Calculated properties

[rev-vdW-DF2] cyclo-C(C)CHCHCHCH_ads at the Ir(111) surface: shortest C–Ir bond length between adsorbate and surface = 2.00 Å, longest carbon-carbon bond length in the adsorbate = 1.50 Å